According to TPSS, AgPt (R-3m, #166) (under 7.5 GPa) has an average DOS within approximately ±0.2 eV of the Fermi level of 0.653 states/eV per atom and a mean carrier speed at the Fermi energy of 5.512 10⁵ m/s. According to GAM, Rh8Cu (I4/mmm) (+1.5% shear strain between [001] and [100]) has a theoretical band gap of 0.00 eV. According to GGA-PBEsol, CrRaS<sub>2</sub> (P4/nmm, #129) ((001) biaxial strain, ε<sub>∥</sub> = +4.5%, ε<sub>⊥</sub> = 0) has a mean nearest-neighbor separation of 2.612 angstrom, a shortest bond length from Ra to its first coordination sphere of 3.193 angstrom and a distance from Ra to its farthest first-shell neighbor of 3.973 angstrom. At the GGA-PBEsol level, AlCu<sub>2</sub>Sc<sub>2</sub> (P4/mbm, #127) shows a mean atomic volume of 16.7 Å³ per atom.